Formula & System & Method & Remark & Result \\
\hline
Σ3 (111) symmetric tilt grain boundary about the [1-10] axis in CsCl-type NiAl, with an interstitial H & solute coverage of 1.76 nm⁻² & LAK + Landauer transport & the same calculation in r2SCAN missed its lab check on pure metals' clean boundaries; may not be converged & increase in resistance-area product over the clean boundary 0.004 fΩ m²; specific resistance 0.722 fΩ m²; average electron reflection coefficient 43.8 %; conductance per area from the Landauer formula 0.6062 ×10¹⁵ S/m² \\
silver at the Σ5 [001](310) symmetrical tilt grain boundary in fcc copper & substituted for Cu, areal solute concentration 1.24 atoms/nm² & PBEsol + Landauer transport & the same calculation in r2SCAN missed its lab check on pure metals' clean boundaries & increase in resistance-area product over the clean boundary 0.005 fΩ m²; specific resistance 0.157 fΩ m²; average electron reflection coefficient 15.2 %; conductance per area from the Landauer formula 0.9723 ×10¹⁵ S/m² \\
interstitial O at the Σ17 (1 -5 5)/(-7 -1 1) asymmetric grain boundary (61.9°) in fluorite CoSi₂ & ML-potential energy ranking 11 of 77 (1 = lowest energy), solute loading 0.99 atoms per nm² & LAK + Landauer transport & the same calculation in r2SCAN missed its lab check on pure metals' clean boundaries; may depend on the cell's size; may not be converged & increase in resistance-area product over the clean boundary -0.020 fΩ m²; specific resistance 3.07 fΩ m²; R̄ (incident from (1 -5 5) grain) 71.0 %; R̄ (incident from (-7 -1 1) grain) 70.6 %; conductance per area from the Landauer formula 0.2305 ×10¹⁵ S/m² \\
C solute at the bcc Mo Σ13 (510)[001] STGB & at interstitial sites, 3.95 atoms nm⁻² of solute & r2SCAN + Landauer transport & this method missed its lab check on pure metals' clean boundaries; may not be converged & increase in resistance-area product over the clean boundary 0.296 fΩ m²; specific resistance 0.884 fΩ m²; average electron reflection coefficient 52.2 %; conductance per area from the Landauer formula 0.5905 ×10¹⁵ S/m² \\
Cl at the Σ11 (113) symmetric tilt boundary about [1-10] in fcc Ir & substituted for Ir, areal solute concentration 8.16 atoms/nm² & PBEsol + Landauer transport & the same calculation in r2SCAN missed its lab check on pure metals' clean boundaries; the solute changed the boundary's structure; the solute may have parted the grains; may not be converged & increase in resistance-area product over the clean boundary 0.86 fΩ m²; specific resistance 1.14 fΩ m²; average electron reflection coefficient 70.0 %; conductance per area from the Landauer formula 0.6145 ×10¹⁵ S/m² \\
B at the Σ7 (321)[-111] symmetric tilt grain boundary in bcc W & interstitial, 1.06 solute atoms per nm² & LAK + Landauer transport & the same calculation in r2SCAN missed its lab check on pure metals' clean boundaries; may not be converged & increase in resistance-area product over the clean boundary -0.010 fΩ m²; specific resistance 1.36 fΩ m²; average electron reflection coefficient 49.8 %; conductance per area from the Landauer formula 0.3646 ×10¹⁵ S/m² \\
Ti at the Σ5 (001) twist grain boundary in fcc Rh & substituting for Rh, 1.38 solute atoms per nm² & LAK + Landauer transport & the same calculation in r2SCAN missed its lab check on pure metals' clean boundaries; may not be converged & increase in resistance-area product over the clean boundary 0.046 fΩ m²; specific resistance 0.421 fΩ m²; average electron reflection coefficient 50.3 %; conductance per area from the Landauer formula 1.193 ×10¹⁵ S/m² \\
Al substituting for Cu at the asymmetric 37° grain boundary (-4 -3 5)/(-1 0 1) in θ-CuAl2 & minimum-energy configuration among those tested, 6.94 antisite atoms/nm² & LAK + Landauer transport & the same calculation in r2SCAN missed its lab check on pure metals' clean boundaries; includes any change in the boundary's own structure; a lower structure may exist & increase in resistance-area product over the clean boundary 0 fΩ m² \\